* Cs2Mg2Zn6As3P3 [Fmm2, No. 42], Fmm2 site ordering, fraction of unlike pairs = 47%: DFT-PBEsol E_rel (reference: C2 ordering, 73% unlike pairs) 2.871 meV per atom